LDA run on BaSi2, (11-20) film, about 10 Å thick, with Sc for the outermost Ba finished: avg. NN distance rNN = 2.658 Å, z_max − z_min of the atomic positions = 8.334 Å, distance from a substituent to the closest unsubstituted atom of the slab = 3.136 Å
PBE run on Ga₃Al₂P₃As₂ (Cm), Si on the As site (SiAs) (next to 3 Al and 1 Ga), on 1 of 6 sublattice sites finished: a = 13.15 Å, b = 3.938 Å, c = 9.706 Å, avg. dopant–NN distance (4 neighbors) = 2.423 Å, relative change in mean atomic volume = -0.038 %
PBEsol run on CrCdSTe (P3m1), (112̄0) slab, thickness t = 7.6 Å finished: avg. NN distance rNN = 2.493 Å, vertical distance between the film's topmost and bottommost nuclei = 6.441 Å, min. internuclear distance = 2.263 Å
PBEsol run on Al₃In₃SbAs₄P (Cm) finished: direction-averaged hole mass mh (harmonic mean) = 0.172 mₑ, polycrystalline shear modulus in the Voigt-Reuss-Hill approximation = 31.24 GPa, Hill-averaged Young's modulus = 80.32 GPa, frequency of the highest optical mode at Γ in the computed cell = 400.8 cm^-1, enthalpy of mixing ΔH_mix from the Cm end members In₆SbAs₄P and Al₆SbAs₄P = 2.715 meV atom⁻¹, Poisson's ratio (Hill) = 0.285
HSE06@PBE run on tantalum(V) oxide (Ta₂O₅) (Cmmm), (010) slab, thickness t = 19.7 Å finished: VBM depth below vacuum = 6.85 eV
PBEsol run on marcasite FeTe2 (Pnnm), (001) surface, 5.8 Å film (remark: doubtful) finished: γ_surf = 1.25 J/m^2
PBE run on NiAg₂Cu₂Al₅ (Cm), (010) slab, thickness t = 6.1 Å (remark: doubtful) finished: mean density of states in a window of roughly ±0.2 eV centred on EF = 0.405 states/eV per atom
PBEsol run on InAlO3 (R3) finished: volume = 10.9 A^3/atom